Relaxed structures from a DFT study of CH3O adsorbed on Ru(0001) precovered with 5.9 Cl per nm²

They can include metastable forms and reference structures, such as a clean host or a free molecule. Learned potentials proposed many of the starting structures, and made any amorphous part.

A slab (CCl6H3ORu64), relaxed in rev-vdW-DF2 with the first 32 atoms held:
75
Lattice="10.8425 0 0 -5.4212 9.3898 0 0 0 22.5" pbc="T T F"
Ru 0 1.565 6
Ru 2.711 1.565 6
Ru 5.421 1.565 6
Ru 8.132 1.565 6
Ru -1.355 3.912 6
Ru 1.355 3.912 6
Ru 4.066 3.912 6
Ru 6.777 3.912 6
Ru -2.711 6.26 6
Ru 0 6.26 6
Ru 2.711 6.26 6
Ru 5.421 6.26 6
Ru -4.066 8.607 6
Ru -1.355 8.607 6
Ru 1.355 8.607 6
Ru 4.066 8.607 6
Ru 1.355 0.783 8.138
Ru 4.066 0.783 8.138
Ru 6.777 0.783 8.138
Ru 9.487 0.783 8.138
Ru 0 3.13 8.138
Ru 2.711 3.13 8.138
Ru 5.421 3.13 8.138
Ru 8.132 3.13 8.138
Ru -1.355 5.477 8.138
Ru 1.355 5.477 8.138
Ru 4.066 5.477 8.138
Ru 6.777 5.477 8.138
Ru -2.711 7.825 8.138
Ru 0 7.825 8.138
Ru 2.711 7.825 8.138
Ru 5.421 7.825 8.138
Ru 5.417 1.564 10.248
Ru -0.002 1.563 10.266
Ru 2.719 1.558 10.277
Ru 8.145 1.564 10.274
Ru -1.352 3.912 10.261
Ru 1.357 3.905 10.277
Ru 4.074 3.914 10.265
Ru 6.776 3.905 10.278
Ru -2.694 6.261 10.267
Ru -0.007 6.257 10.269
Ru 2.715 6.268 10.277
Ru 5.426 6.274 10.287
Ru -4.063 8.593 10.286
Ru -1.358 8.613 10.279
Ru 1.358 8.594 10.273
Ru 4.07 8.607 10.269
Ru 1.368 0.821 12.326
Ru 4.089 0.788 12.331
Ru 6.752 0.807 12.309
Ru 9.483 0.786 12.315
Ru 0.007 3.09 12.33
Ru 5.421 3.102 12.319
Ru 8.172 3.145 12.326
Ru 2.752 3.16 12.321
Ru -1.367 5.431 12.334
Ru 4.061 5.433 12.324
Ru 1.336 5.498 12.307
Ru 6.781 5.493 12.303
Ru -2.717 7.815 12.329
Ru -0.002 7.8 12.315
Ru 2.686 7.827 12.365
Ru 5.431 7.834 12.395
O 4.018 8.691 13.826
Cl 5.473 1.446 14.291
Cl 1.128 6.997 14.31
Cl -3.983 7.075 14.297
Cl 0.863 1.974 14.392
Cl -2.012 4.265 14.392
Cl 3.514 4.404 14.412
C 3.973 8.688 15.262
H 3.973 7.646 15.616
H 3.053 9.197 15.584
H 4.856 9.222 15.64

A slab (CCl6H3ORu64), relaxed in rev-vdW-DF2 with the first 32 atoms held:
75
Lattice="10.8425 0 0 -5.4212 9.3898 0 0 0 22.5" pbc="T T F"
Ru 0 1.565 6
Ru 2.711 1.565 6
Ru 5.421 1.565 6
Ru 8.132 1.565 6
Ru -1.355 3.912 6
Ru 1.355 3.912 6
Ru 4.066 3.912 6
Ru 6.777 3.912 6
Ru -2.711 6.26 6
Ru 0 6.26 6
Ru 2.711 6.26 6
Ru 5.421 6.26 6
Ru -4.066 8.607 6
Ru -1.355 8.607 6
Ru 1.355 8.607 6
Ru 4.066 8.607 6
Ru 1.355 0.783 8.138
Ru 4.066 0.783 8.138
Ru 6.777 0.783 8.138
Ru 9.487 0.783 8.138
Ru 0 3.13 8.138
Ru 2.711 3.13 8.138
Ru 5.421 3.13 8.138
Ru 8.132 3.13 8.138
Ru -1.355 5.477 8.138
Ru 1.355 5.477 8.138
Ru 4.066 5.477 8.138
Ru 6.777 5.477 8.138
Ru -2.711 7.825 8.138
Ru 0 7.825 8.138
Ru 2.711 7.825 8.138
Ru 5.421 7.825 8.138
Ru -0.005 1.568 10.278
Ru 2.712 1.565 10.262
Ru 5.422 1.569 10.261
Ru 8.146 1.558 10.278
Ru -1.349 3.918 10.271
Ru 1.36 3.909 10.261
Ru 4.08 3.903 10.257
Ru 6.777 3.906 10.276
Ru -2.707 6.246 10.275
Ru 0 6.262 10.262
Ru 2.709 6.271 10.267
Ru 5.439 6.267 10.286
Ru -4.086 8.601 10.291
Ru -1.339 8.612 10.273
Ru 1.36 8.601 10.28
Ru 4.074 8.603 10.275
Ru 1.396 0.801 12.327
Ru 4.038 0.79 12.315
Ru 6.731 0.802 12.329
Ru -0.003 3.13 12.318
Ru 2.714 3.149 12.306
Ru 5.435 3.097 12.333
Ru 8.165 3.144 12.313
Ru 4.05 5.438 12.302
Ru -1.322 5.51 12.332
Ru 1.375 5.475 12.309
Ru 6.776 5.482 12.328
Ru -2.706 7.832 12.292
Ru 0.013 7.79 12.335
Ru 2.699 7.829 12.322
Ru 9.493 0.795 12.372
Ru 5.415 7.777 12.435
O 3.936 8.59 13.831
Cl 2.681 0.321 14.325
Cl -1.238 2.535 14.311
Cl 2.74 4.664 14.273
Cl 6.132 1.983 14.392
Cl 6.408 6.576 14.416
Cl -0.713 6.674 14.385
C 3.844 8.593 15.265
H 3.767 7.553 15.615
H 2.949 9.163 15.555
H 4.746 9.066 15.679

A slab (CCl6H3ORu64), relaxed in rev-vdW-DF2 with the first 32 atoms held:
75
Lattice="10.8425 0 0 -5.4212 9.3898 0 0 0 22.5" pbc="T T F"
Ru 0 1.565 6
Ru 2.711 1.565 6
Ru 5.421 1.565 6
Ru 8.132 1.565 6
Ru -1.355 3.912 6
Ru 1.355 3.912 6
Ru 4.066 3.912 6
Ru 6.777 3.912 6
Ru -2.711 6.26 6
Ru 0 6.26 6
Ru 2.711 6.26 6
Ru 5.421 6.26 6
Ru -4.066 8.607 6
Ru -1.355 8.607 6
Ru 1.355 8.607 6
Ru 4.066 8.607 6
Ru 1.355 0.783 8.138
Ru 4.066 0.783 8.138
Ru 6.777 0.783 8.138
Ru 9.487 0.783 8.138
Ru 0 3.13 8.138
Ru 2.711 3.13 8.138
Ru 5.421 3.13 8.138
Ru 8.132 3.13 8.138
Ru -1.355 5.477 8.138
Ru 1.355 5.477 8.138
Ru 4.066 5.477 8.138
Ru 6.777 5.477 8.138
Ru -2.711 7.825 8.138
Ru 0 7.825 8.138
Ru 2.711 7.825 8.138
Ru 5.421 7.825 8.138
Ru 0.003 1.563 10.264
Ru 2.715 1.562 10.27
Ru 5.434 1.574 10.279
Ru 8.132 1.561 10.278
Ru -1.352 3.92 10.276
Ru 1.356 3.902 10.266
Ru 4.066 3.909 10.265
Ru 6.782 3.92 10.273
Ru -2.718 6.251 10.277
Ru -0.011 6.263 10.268
Ru 2.728 6.261 10.28
Ru 5.423 6.258 10.271
Ru -4.062 8.606 10.273
Ru -1.349 8.601 10.27
Ru 1.363 8.605 10.253
Ru 4.064 8.601 10.28
Ru 1.339 0.798 12.322
Ru 4.043 0.77 12.317
Ru 9.518 0.785 12.324
Ru -0.01 3.102 12.32
Ru 2.731 3.147 12.323
Ru 5.44 3.139 12.323
Ru 8.114 3.137 12.318
Ru 4.053 5.439 12.336
Ru -1.337 5.479 12.331
Ru 1.313 5.47 12.307
Ru 6.757 5.512 12.343
Ru 0.03 7.839 12.31
Ru 2.703 7.828 12.327
Ru 5.417 7.785 12.333
Ru -2.672 7.851 12.324
Ru 6.792 0.769 12.367
O 1.416 8.511 13.852
Cl -0.07 1.49 14.304
Cl 6.818 2.496 14.3
Cl 3.358 4.253 14.389
Cl -0.088 5.29 14.383
Cl 6.192 6.704 14.39
Cl -2.074 9.163 14.391
C 1.507 8.478 15.283
H 1.569 7.428 15.606
H 2.409 9.026 15.597
H 0.607 8.95 15.705

A slab (CCl6H3ORu64), relaxed in rev-vdW-DF2 with the first 32 atoms held:
75
Lattice="10.8425 0 0 -5.4212 9.3898 0 0 0 22.5" pbc="T T F"
Ru 0 1.565 6
Ru 2.711 1.565 6
Ru 5.421 1.565 6
Ru 8.132 1.565 6
Ru -1.355 3.912 6
Ru 1.355 3.912 6
Ru 4.066 3.912 6
Ru 6.777 3.912 6
Ru -2.711 6.26 6
Ru 0 6.26 6
Ru 2.711 6.26 6
Ru 5.421 6.26 6
Ru -4.066 8.607 6
Ru -1.355 8.607 6
Ru 1.355 8.607 6
Ru 4.066 8.607 6
Ru 1.355 0.783 8.138
Ru 4.066 0.783 8.138
Ru 6.777 0.783 8.138
Ru 9.487 0.783 8.138
Ru 0 3.13 8.138
Ru 2.711 3.13 8.138
Ru 5.421 3.13 8.138
Ru 8.132 3.13 8.138
Ru -1.355 5.477 8.138
Ru 1.355 5.477 8.138
Ru 4.066 5.477 8.138
Ru 6.777 5.477 8.138
Ru -2.711 7.825 8.138
Ru 0 7.825 8.138
Ru 2.711 7.825 8.138
Ru 5.421 7.825 8.138
Ru -0.001 1.564 10.263
Ru 2.719 1.565 10.281
Ru 5.411 1.56 10.266
Ru 8.147 1.556 10.258
Ru -1.352 3.912 10.262
Ru 1.358 3.897 10.278
Ru 4.064 3.911 10.262
Ru 6.782 3.909 10.261
Ru -2.714 6.263 10.278
Ru -0.005 6.279 10.29
Ru 2.727 6.265 10.273
Ru 5.419 6.252 10.273
Ru -4.054 8.598 10.279
Ru -1.35 8.605 10.272
Ru 1.359 8.592 10.285
Ru 4.072 8.612 10.276
Ru 1.315 0.813 12.331
Ru 4.058 0.788 12.322
Ru 6.802 0.815 12.306
Ru 9.521 0.785 12.334
Ru 2.743 3.138 12.336
Ru 5.431 3.111 12.308
Ru 8.119 3.115 12.303
Ru -0.026 3.155 12.323
Ru -1.353 5.427 12.33
Ru 4.057 5.43 12.333
Ru 1.364 5.485 12.291
Ru 6.775 5.48 12.315
Ru 2.709 7.823 12.326
Ru 5.424 7.79 12.315
Ru -2.717 7.813 12.374
Ru 0.028 7.849 12.416
O -1.395 8.726 13.834
Cl 6.807 2.314 14.275
Cl 6.687 6.835 14.312
Cl -0.01 0.696 14.39
Cl 3.369 4.293 14.387
Cl -0.504 4.437 14.373
Cl 1.528 7.341 14.359
C -1.426 8.787 15.268
H -2.348 9.302 15.577
H -0.542 9.342 15.617
H -1.41 7.762 15.669

A slab (CCl6H3ORu64), relaxed in rev-vdW-DF2 with the first 32 atoms held:
75
Lattice="10.8425 0 0 -5.4212 9.3898 0 0 0 22.5" pbc="T T F"
Ru 0 1.565 6
Ru 2.711 1.565 6
Ru 5.421 1.565 6
Ru 8.132 1.565 6
Ru -1.355 3.912 6
Ru 1.355 3.912 6
Ru 4.066 3.912 6
Ru 6.777 3.912 6
Ru -2.711 6.26 6
Ru 0 6.26 6
Ru 2.711 6.26 6
Ru 5.421 6.26 6
Ru -4.066 8.607 6
Ru -1.355 8.607 6
Ru 1.355 8.607 6
Ru 4.066 8.607 6
Ru 1.355 0.783 8.138
Ru 4.066 0.783 8.138
Ru 6.777 0.783 8.138
Ru 9.487 0.783 8.138
Ru 0 3.13 8.138
Ru 2.711 3.13 8.138
Ru 5.421 3.13 8.138
Ru 8.132 3.13 8.138
Ru -1.355 5.477 8.138
Ru 1.355 5.477 8.138
Ru 4.066 5.477 8.138
Ru 6.777 5.477 8.138
Ru -2.711 7.825 8.138
Ru 0 7.825 8.138
Ru 2.711 7.825 8.138
Ru 5.421 7.825 8.138
Ru 0.013 1.559 10.278
Ru 2.706 1.569 10.277
Ru 5.423 1.565 10.262
Ru 8.133 1.569 10.261
Ru -1.356 3.906 10.276
Ru 1.362 3.919 10.271
Ru 4.071 3.909 10.261
Ru 6.791 3.903 10.258
Ru 0.004 6.246 10.275
Ru -2.694 6.266 10.286
Ru 2.711 6.262 10.262
Ru 5.42 6.271 10.267
Ru -4.059 8.604 10.275
Ru -1.376 8.601 10.291
Ru 1.371 8.613 10.274
Ru 4.071 8.601 10.28
Ru 4.106 0.802 12.327
Ru 6.748 0.791 12.316
Ru 9.441 0.803 12.329
Ru 0.033 3.145 12.313
Ru 2.707 3.13 12.318
Ru 5.425 3.15 12.306
Ru 8.145 3.097 12.334
Ru 6.76 5.438 12.303
Ru -1.357 5.482 12.328
Ru 1.389 5.51 12.332
Ru 4.085 5.475 12.309
Ru 0.004 7.831 12.292
Ru 2.723 7.79 12.335
Ru 5.41 7.829 12.322
Ru 1.361 0.794 12.371
Ru -2.717 7.778 12.434
O -4.196 8.592 13.831
Cl 5.391 0.341 14.33
Cl 1.471 2.538 14.311
Cl 5.447 4.668 14.273
Cl 8.841 1.982 14.392
Cl -1.712 6.588 14.413
Cl 1.986 6.683 14.384
C -4.287 8.598 15.265
H -4.35 7.559 15.619
H -5.189 9.157 15.555
H -3.389 9.083 15.677
